Calculated properties

- free-standing Hf0.5Zr0.5O2 slab (parent phase: tetragonal P42/nmc, orientation: (101), cation layers: 5), indexed on a 3.6 × 3.6 × 5.2 Å cell, Hf and Zr in alternate planes, with 1 × (O replaced by 2 Cl) on each face per 45 Å² cell: r2SCAN+rVV10 (remark: not checked against measurements; the bare film is only metastable) energy change from the bare film (per O replaced by 2 Cl, taking up HCl and giving off H2O, negative if favorable) -2.262 eV, change in ionisation energy from the bare film (from the bulk band edge, mean of both faces) 1.09 eV